When a Na interstitial (Naᵢ) in MoSi₂ (space group I4/mmm) is calculated with RPBE on r2SCAN geometries (remark: not checked against measurements; may not be converged with the cell's size; it pushes an atom of Si off its site), the solution energy (against bulk Na) is 7.42 eV.
We ran harmonic transition-state theory on RPBE//rev-vdW-DF2 on CH₃CHNCH₃* → CH₃CNCH₃* + H* on Al/Ir-terminated IrAl(110) and found that its log10 of the forward rate constant in s⁻¹ (200 °C) is 10.0, its log10 of the forward rate constant in s⁻¹ (300 °C) is 10.7, its log10 of the forward rate constant in s⁻¹ (400 °C) is 11.2, its log10 of the backward rate constant in s⁻¹ (300 °C, per site at unit coverages) is 2.4 and its log10 of the reaction probability per collision from the gas (300 °C) is -6.5.
We ran HSE06 on r2SCAN geometries on a Zn atom (bonded to 5 O; 3.16 Å from the defect) at an O vacancy (charge +2; the missing O was bonded to 2 In, 1 Ga and 1 Zn; nearest metals Ga at 2.0 Å, In at 2.1 Å, In at 2.5 Å, Zn at 2.6 Å and Zn at 3.2 Å) in amorphous In-Ga-Zn oxide (In:Ga:Zn = 4:2:3) (remark: such values missed their lab check; a learned potential made the glass) and found that its quadrupole coupling C_Q of ⁶⁷Zn is -14.7 MHz.
When Mo on Ta's site in amorphous Ta4N (mean over sites) is calculated with r²SCAN (remark: not checked against measurements; a learned potential made the glass; sites were chosen for an easy hop of the host's atom), the barrier to hop into a neighbouring Ta vacancy is 1.08 eV.
We ran ωB97M-V//ωB97X-D3(BJ) on gaseous Hhfac (name: hexafluoroacetylacetone (enol)) and found that its C 2p share of the extra electron's orbital in the relaxed anion is 62 %, its O 2p share of the extra electron's orbital in the relaxed anion is 29 %, its F 2p share of the extra electron's orbital in the relaxed anion is 5 % and its root-mean-square radius of the extra electron's orbital in the relaxed anion is 1.9 Å.
When the CH₃Cl adsorbate on Rh(211) is calculated with r2SCAN+rVV10//rev-vdW-DF2 (remark: the same calculation in rev-vdW-DF2 missed its lab check; the slab's lower magnetic state isn't used), the adsorption energy (negative if bound) is -1.05 eV and the formation energy (against CH4(g), HCl(g) and H2(g)) is -0.11 eV.
When monoclinic (P21/c) Hf0.5Zr0.5O2 with Al on 9.38% of the cation sites and P on 9.38% of the cation sites (stress-free, one quasi-random Hf13Zr13Al3P3O64 cell) is calculated with r2SCAN+rVV10, the monoclinic angle is 98.6 degrees and the volume per cation site is 34.22 Å³.
When wz-Al₀.₈₃Sc₀.₁₇N with a cation-site Lu concentration of 2.08% (relaxed lattice parameters and positions (zero stress), one Al₃₉Sc₈LuN₄₈ SQS, no configurational averaging) is calculated with r²SCAN, the static permittivity perpendicular to c (at fixed strain) is 8.75 and the static permittivity along c (at fixed strain) is 10.98.
When the isolated neutral Ti–Mn diatomic system (lowest potential curve found, separated-atom asymptote set to zero) is calculated with scalar-relativistic CCSD(T) (remark: not checked against measurements), the interaction energy (1.2 Å apart) is 15.08 eV.
When a Cl atom (bonded to P; one of 3 alike) of gaseous phosphorus trichloride (PCl3) (isolated molecule) is calculated with r2SCAN ΔSCF on r2SCAN+rVV10 geometries, the core-level Cl 2p3/2 binding energy (from the vacuum level, calibrated to one measured line) is 206.39 eV, the core-level Cl 2p3/2 binding-energy shift (relative to Cl bonded to H in gaseous HCl) is -1.00 eV, the initial-state part of the Cl 2p3/2 shift (relative to Cl bonded to H in gaseous HCl) is 0.46 eV and the final-state (screening) part of the Cl 2p3/2 shift (relative to Cl bonded to H in gaseous HCl) is -1.46 eV.
We ran transition-state theory on r2SCAN+rVV10 on MoCl5 adsorbed on a full inhibitor layer of hexanethiol (bound by HexSH → C6H13* + S* + ½ H2; 2.6 per nm²), less one molecule per cell, on clean Mo(110) (1.54 nm² periodic slab, gas held at 10 Pa) (remark: not checked against measurements; with estimated vibrations) and found that its log10 of the equilibrium fractional coverage by the intact molecule, ignoring reactions (400 °C) is 0.0.
When the isolated neutral Li–F diatomic system (fluorine projectile, lithium target at rest, energies in the laboratory system, classical scattering by the repulsive branch of the lowest state identified) is calculated with scalar-relativistic r2SCAN (remark: not checked against measurements), the nuclear stopping cross section (at 374 eV) is 141 eV Å², the nuclear stopping cross section (at 1121 eV) is 172 eV Å², the nuclear stopping cross section (at 3738 eV) is 197 eV Å² and the nuclear stopping cross section (at 11213 eV) is 177 eV Å².